ZrTiVS6 (P3m1) | r2SCAN+D3(BJ) | volume per atom 19.7 Å³/atom
YInGe2O7 (C2) | SevenNet-0+D3(BJ) (machine-learned potential) | volume per atom 13.6 Å³/atom
In2Ga2N3As (Pmm2) | PET-OMat-S (machine-learned potential) | volume per atom 16.4 Å³/atom
NaBiSe2 (R-3m) | BEEF-vdW | volume per atom 27.9 Å³/atom
Nb3Mo3IrAl (R3) | r²SCAN | volume per atom 16.2 Å³/atom
Na2CdZn3AlGaO8 (P1) | r²SCAN | volume per atom 12.7 Å³/atom
Tl2CaGeS4 (I-42m) | PET-MAD-S 1.6 (machine-learned potential) | volume per atom 25.9 Å³/atom
SnGe7 (I-42m) | HSE | volume per atom 19.7 Å³/atom
Fe2NiSn (F-43m) | r²SCAN | volume per atom 13.4 Å³/atom
Pt6InGe (I-42m) | MACE-MPA-0 (machine-learned potential) | volume per atom 16.1 Å³/atom
Rh3NiGa2 (P-3m1) | r²SCAN | volume per atom 13.2 Å³/atom
ZrRuTe (F-43m), +1.6% uniaxial strain along [111] | N12 | volume per atom 20.2 Å³/atom
AgCu8 (I4/mmm) | PET-OMAD-S (machine-learned potential) | volume per atom 12.0 Å³/atom
NaLi2F3 (Immm) | GGA-PBEsol | volume per atom 9.9 Å³/atom
Rb5AuI4 (I4/mmm), +1% isotropic strain within the (001) plane | AM05 | volume per atom 51.3 Å³/atom
CdHgZn2S4 (Cm) | DFT-LDA | volume per atom 21.5 Å³/atom
CaCu2SiSe4 (I-42m) | r²SCAN | volume per atom 23.1 Å³/atom
InGaAlN3 (P6_3mc) | PET-OMat-S (machine-learned potential) | volume per atom 12.8 Å³/atom
LuSc3Zn2In2 (I4mm) | GGA-PBEsol | volume per atom 20.3 Å³/atom
CsKLi2ZrSe4 (P2), under uniaxial strain of -3% in the [100] direction | GGA-PBEsol | volume per atom 29.2 Å³/atom
Rb2CdO2 (Ibam) | r2SCAN+D3(BJ) | volume per atom 20.9 Å³/atom
CaYCu2Ga4 (Amm2) | r²SCAN | volume per atom 17.7 Å³/atom
Ta5Rh (P4/mmm), +2% biaxial strain in the (001) plane | GGA-PBEsol | volume per atom 17.2 Å³/atom
MnHgS2 (Pmc2_1) | HSE (remark: not the ground state) | volume per atom 24.2 Å³/atom